DFT results

| formula | case | functional | remark | result |
|---|---|---|---|---|
| amorphous InGaZnO4 with a low mass density of 4.75 g cm⁻³ | In atom (bonded to 4 O; 2.54 Å from the defect) at interstitial H (charge +1; as a hydroxyl; nearest metals In at 2.5 Å, In at 2.5 Å, Zn at 2.6 Å, In at 2.7 Å and In at 2.7 Å) | r2SCAN | not checked against measurements; a learned potential made the glass; without the cell's charged background, about 0.2 eV higher per unit of positive charge; with the core hole its sign may differ | initial-state In 1s binding energy relative to the average for indium in the defect-free film 0.03 eV; In 1s binding energy shift in the initial-state approximation, relative to the same atom without the defect 0.41 eV |
| amorphous phase of In-Ga-Zn-O with 1:2:1 cation stoichiometry | In atom (bonded to 6 O; 2.46 Å from the defect) at interstitial H (charge -1; as a hydroxyl; nearest metals Ga at 2.3 Å, In at 2.5 Å, Ga at 2.6 Å, In at 2.8 Å and Ga at 2.9 Å) | r2SCAN | not checked against measurements; a learned potential made the glass; it may ionize in a larger cell; metals trap two of the electrons, and in HSE06 such forms are almost never as stable as charge +1; includes a lasting rearrangement of the glass; without the cell's charged background, about 0.2 eV higher per unit of positive charge; with the core hole its sign may differ | initial-state In 1s binding energy relative to the average for indium in the defect-free film 0.07 eV; In 1s binding energy shift in the initial-state approximation, relative to the same atom without the defect -0.18 eV |
| amorphous In2O3 | In atom (with a share of the trapped electrons; neighbours O at 2.08, 2.17, 2.22 and 2.25 Å; nearest metal In at 3.04 Å; 1.56 Å from the defect) at an O vacancy (charge 0; the missing O was bonded to 4 In; nearest metals In at 1.6 Å, In at 1.8 Å, In at 2.4 Å, In at 2.5 Å and In at 3.7 Å) | r2SCAN | not checked against measurements; a learned potential made the glass; with the core hole its sign may differ | initial-state In 1s binding energy relative to the average for indium in the defect-free film 0.19 eV; In 1s binding energy shift in the initial-state approximation, relative to the same atom without the defect 0.56 eV |
| amorphous phase of In-Ga-Zn-O with 1:1:2 cation stoichiometry | In atom (bonded to 6 O; 2.35 Å from the defect) at an O vacancy holding one H (charge +1; as H on metal; the missing O was bonded to 3 In and 1 Zn; nearest metals Zn at 1.9 Å, In at 2.2 Å, In at 2.3 Å, In at 2.7 Å and Zn at 3.6 Å) | r2SCAN | not checked against measurements; a learned potential made the glass; includes a lasting rearrangement of the glass; without the cell's charged background, about 0.2 eV higher per unit of positive charge; with the core hole its sign may differ | initial-state In 1s binding energy relative to the average for indium in the defect-free film 0.32 eV; In 1s binding energy shift in the initial-state approximation, relative to the same atom without the defect 0.08 eV |
| non-crystalline In-Ga oxide of metal composition In:Ga = 3:1 | In atom (neighbours O at 2.05, 2.14, 2.15, 2.19 and 2.19 Å; nearest metal Ga at 3.11 Å), pristine, quenched model 3 | r2SCAN | not checked against measurements; a learned potential made the glass | initial-state In 1s binding energy relative to the average for indium in the defect-free film 0.37 eV |
| amorphous phase of In-Ga-Zn-O with 4:1:1 cation stoichiometry | In atom (bonded to 5 O; 3.20 Å from the defect) at interstitial H (charge -1; as H on metal; nearest metals Zn at 1.6 Å, In at 1.8 Å, In at 3.0 Å, Ga at 3.2 Å and In at 3.2 Å) | r2SCAN | not checked against measurements; a learned potential made the glass; usually not the lowest form at this charge; without the cell's charged background, about 0.2 eV higher per unit of positive charge; with the core hole its sign may differ | initial-state In 1s binding energy relative to the average for indium in the defect-free film -0.20 eV; In 1s binding energy shift in the initial-state approximation, relative to the same atom without the defect -0.08 eV |
| amorphous In-Ga oxide (In:Ga = 2:1) | In atom (bonded to 5 O; 2.97 Å from the defect) at an O vacancy holding one H (charge +1; as H on metal; the missing O was bonded to 1 In and 2 Ga; nearest metals Ga at 2.1 Å, Ga at 2.5 Å, In at 3.1 Å, Ga at 3.2 Å and Ga at 3.6 Å) | r2SCAN | not checked against measurements; a learned potential made the glass; without the cell's charged background, about 0.2 eV higher per unit of positive charge; with the core hole its sign may differ | initial-state In 1s binding energy relative to the average for indium in the defect-free film -0.17 eV; In 1s binding energy shift in the initial-state approximation, relative to the same atom without the defect -0.04 eV |
| non-crystalline In-Ga oxide of metal composition In:Ga = 1:1 | In atom (bonded to 6 O; to 7 O without the defect; 2.24 Å from the defect) at an O vacancy (charge +2; the missing O was bonded to 4 In; nearest metals In at 2.1 Å, In at 2.2 Å, In at 2.5 Å, In at 2.7 Å and Ga at 3.7 Å) | r2SCAN | not checked against measurements; a learned potential made the glass; without the cell's charged background, about 0.2 eV higher per unit of positive charge; with the core hole its sign may differ | initial-state In 1s binding energy relative to the average for indium in the defect-free film -0.09 eV; In 1s binding energy shift in the initial-state approximation, relative to the same atom without the defect -0.31 eV |
| amorphous phase of In-Ga-Zn-O with 10:1:1 cation stoichiometry | In atom (neighbours O at 2.06, 2.12, 2.13, 2.17 and 2.51 Å; nearest metal In at 3.12 Å; 2.24 Å from the defect) at an O vacancy (charge +2; the missing O was bonded to 4 In; nearest metals In at 2.2 Å, In at 2.5 Å, In at 2.6 Å, In at 2.6 Å and In at 3.7 Å) | r2SCAN | not checked against measurements; a learned potential made the glass; without the cell's charged background, about 0.2 eV higher per unit of positive charge; with the core hole its sign may differ | initial-state In 1s binding energy relative to the average for indium in the defect-free film 0.64 eV; In 1s binding energy shift in the initial-state approximation, relative to the same atom without the defect 0.46 eV |
| amorphous phase of In-Ga-Zn-O with 2:1:1 cation stoichiometry | In atom (bonded to 5 O and 1 H; to 5 O without the defect; 1.78 Å from the defect) at an O vacancy holding one H (charge -1; as H on metal; the missing O was bonded to 1 In, 1 Ga and 2 Zn; nearest metals In at 1.8 Å, Zn at 2.0 Å, Zn at 2.3 Å, Ga at 2.7 Å and Ga at 3.5 Å) | r2SCAN | not checked against measurements; a learned potential made the glass; it may ionize in a larger cell; metals trap two of the electrons, and in HSE06 such forms are almost never as stable as charge +1; without the cell's charged background, about 0.2 eV higher per unit of positive charge; with the core hole its sign may differ | initial-state In 1s binding energy relative to the average for indium in the defect-free film 0.10 eV; In 1s binding energy shift in the initial-state approximation, relative to the same atom without the defect 0.08 eV |
| amorphous In-Ga-Zn oxide (In:Ga:Zn = 3:1:1) | In atom (bonded to 6 O; 3.61 Å from the defect) at interstitial H (charge -1; as H on metal; nearest metals Zn at 1.7 Å, In at 1.9 Å, Zn at 2.3 Å, In at 2.7 Å and In at 3.3 Å) | r2SCAN | not checked against measurements; a learned potential made the glass; usually not the lowest form at this charge; includes a lasting rearrangement of the glass; without the cell's charged background, about 0.2 eV higher per unit of positive charge; with the core hole its sign may differ | initial-state In 1s binding energy relative to the average for indium in the defect-free film -0.31 eV; In 1s binding energy shift in the initial-state approximation, relative to the same atom without the defect 0.13 eV |
| amorphous phase of In-Ga-Zn-O with 3:1:2 cation stoichiometry | In atom (bonded to 6 O; 3.84 Å from the defect) at an O vacancy holding one H (charge +1; as H on metal; the missing O was bonded to 2 In and 2 Zn; nearest metals Zn at 1.9 Å, In at 2.1 Å, In at 2.9 Å, Zn at 3.1 Å and Ga at 3.1 Å) | r2SCAN | not checked against measurements; a learned potential made the glass; without the cell's charged background, about 0.2 eV higher per unit of positive charge; with the core hole its sign may differ | initial-state In 1s binding energy relative to the average for indium in the defect-free film -0.10 eV; In 1s binding energy shift in the initial-state approximation, relative to the same atom without the defect 0.02 eV |